{"compound": "V_O near the a-SiO2/a-InGaZnO4 interface", "system": "5.9 Å into the amorphous SiO2 from interface 2, total charge 0, reaction: Si-Si + H2O → Si-OH + H-Si", "method": "HISS + transition-state theory with a kT/h prefactor", "remark": "one path at one site in one model; not checked against measurements", "log10 of the zero-point-energy-corrected forward reaction frequency in Hz (s⁻¹) at 125 °C": -11.7, "log10 of the zero-point-energy-corrected forward reaction frequency in Hz (s⁻¹) at 400 °C": -1.4, "log10(k_rev/s⁻¹) with zero-point energy correction at 125 °C": -12.2, "log10(k_rev/s⁻¹) with zero-point energy correction at 400 °C": -1.7}
{"compound": "V_O near the a-HfO2/a-In2O3 interface", "system": "1.6 Å into the amorphous In2O3 from interface 2, total charge +1, reaction: H in the O vacancy → the vacancy + H on a nearby anion", "method": "HISS + transition-state theory with a kT/h prefactor", "remark": "one path at one site in one model; an end point may not be fully relaxed; not checked against measurements", "log10 of the zero-point-energy-corrected forward reaction frequency in Hz (s⁻¹) at 125 °C": 0.9, "log10 of the zero-point-energy-corrected forward reaction frequency in Hz (s⁻¹) at 400 °C": 6.0}
{"compound": "Si dangling bond with two C back-bonds and one N back-bond near the nitridated SiO2/4H-SiC(11-20) interface", "system": "0.6 Å into the 4H-SiC from interface 2, total charge 0, reaction: Si-H → H in one of that atom's back bonds", "method": "HSE06 + transition-state theory with a kT/h prefactor", "remark": "one path at one site in one model; this method missed its lab check", "log10 of the zero-point-energy-corrected forward reaction frequency in Hz (s⁻¹) at 125 °C": -26.4, "log10 of the zero-point-energy-corrected forward reaction frequency in Hz (s⁻¹) at 400 °C": -10.1, "log10(k_rev/s⁻¹) with zero-point energy correction at 125 °C": 8.1, "log10(k_rev/s⁻¹) with zero-point energy correction at 400 °C": 10.3}
{"compound": "a regular O atom near the interface of amorphous Al2O3 on amorphous InGa3Zn2O8", "system": "1.9 Å into the amorphous Al2O3 from interface 2, total charge +1, reaction: O-H → H on another O, sought towards the channel's middle", "method": "r²SCAN + transition-state theory with a kT/h prefactor", "remark": "one path at one site in one model; not checked against measurements", "log10 of the zero-point-energy-corrected forward reaction frequency in Hz (s⁻¹) at 125 °C": 8.4, "log10 of the zero-point-energy-corrected forward reaction frequency in Hz (s⁻¹) at 400 °C": 10.5}
{"compound": "V_O near the a-HfO2/a-InGa3Zn2O8 interface", "system": "5.8 Å into the amorphous HfO2 from interface 1, total charge +2, reaction: H in the O vacancy + H on a nearby anion → the vacancy + H2", "method": "r²SCAN + transition-state theory with a kT/h prefactor", "remark": "one path at one site in one model; not checked against measurements", "log10 of the zero-point-energy-corrected forward reaction frequency in Hz (s⁻¹) at 125 °C": 6.8, "log10 of the zero-point-energy-corrected forward reaction frequency in Hz (s⁻¹) at 400 °C": 9.5, "log10(k_rev/s⁻¹) with zero-point energy correction at 125 °C": 9.2, "log10(k_rev/s⁻¹) with zero-point energy correction at 400 °C": 10.9}
{"compound": "gallium dangling bond back-bonded to three nitrogen atoms near the interface of SiO2 on polar GaN faces", "system": "0.7 Å into the GaN from interface 1, the Ga face, (0001), of GaN against SiO2, total charge 0, reaction: Ga-H + HF → Ga-F + H2", "method": "HSE06 + transition-state theory with a kT/h prefactor", "remark": "one path at one site in one model; the H2 is bound to the site; an end point may not be fully relaxed; more than one step, with one saddle converged; not checked against measurements", "log10 of the zero-point-energy-corrected forward reaction frequency in Hz (s⁻¹) at 125 °C": 9.4, "log10 of the zero-point-energy-corrected forward reaction frequency in Hz (s⁻¹) at 400 °C": 11.1}
{"compound": "N-Si2Ga dangling bond near the polar GaN/Si3N4 interfaces", "system": "1.1 Å into the amorphous Si3N4 from interface 1, the Ga face, (0001), of GaN against Si3N4, total charge 0, reaction: N• + H2 → N-H + H", "method": "HISS + transition-state theory with a kT/h prefactor", "remark": "one path at one site in one model; the released atom ends up bonded, not free; an end point may not be fully relaxed; more than one step, with one saddle converged; not checked against measurements", "log10 of the zero-point-energy-corrected forward reaction frequency in Hz (s⁻¹) at 125 °C": 10.8, "log10 of the zero-point-energy-corrected forward reaction frequency in Hz (s⁻¹) at 400 °C": 11.9}
{"compound": "dangling bond on a Ge atom back-bonded to two Ge and one Si, near the interface between SiO2 and unstrained Si0.25Ge0.75(001)", "system": "0.5 Å into the Si0.25Ge0.75 from interface 2, total charge +1, reaction: Ge-H + H on an anion → bare Ge + H2", "method": "r²SCAN + transition-state theory with a kT/h prefactor", "remark": "one path at one site in one model; the same calculation in HSE06 missed its lab check", "log10 of the zero-point-energy-corrected forward reaction frequency in Hz (s⁻¹) at 125 °C": 8.3, "log10 of the zero-point-energy-corrected forward reaction frequency in Hz (s⁻¹) at 400 °C": 10.4, "log10(k_rev/s⁻¹) with zero-point energy correction at 125 °C": 9.0, "log10(k_rev/s⁻¹) with zero-point energy correction at 400 °C": 10.8}